Simulation summary

[SevenNet-l3i5 (machine-learned potential)] Ru2Te in P63/mmc, No. 194: average volume per atom = 18.5 Å³ per atom
[GGA-PBEsol] Ti2Cu7 in C2/m: average volume per atom = 12.5 Å³ per atom
[PET-OMAD-S+D3(BJ) (machine-learned potential)] Ga7AlTeSe7 in P3m1: average volume per atom = 23.6 Å³ per atom
[AM05] Fe5NiSi2 in P-4m2: average volume per atom = 10.6 Å³ per atom
[GGA-PBEsol] Y2C3N6 in C2/m, No. 12, -2.4% (001) biaxial strain: average volume per atom = 12.0 Å³ per atom
[HSE] Ba2TlVO6 in R-3, No. 148 (remark: doubtful): average volume per atom = 13.8 Å³ per atom
[r2SCAN-L] CaCrRh2 in P4/mmm: average volume per atom = 16.6 Å³ per atom
[GGA-PBEsol] Ge5S2SeTe2 in I4mm: average volume per atom = 23.0 Å³ per atom